DFT results

monoclinic ScAgCsCl5 [C2/c, no. 15]
functional: r2SCAN+rVV10
mean Bader basin volume (Cs): 36.6 Å³
mean Bader basin volume (Ag): 24.7 Å³
mean Bader basin volume (Sc): 9.7 Å³
mean Bader basin volume (Cl): 31.6 Å³

K2Se2 [P-62m]
functional: r2SCAN+rVV10
mean Bader basin volume (K): 23.1 Å³
mean Bader basin volume (Se): 42.7 Å³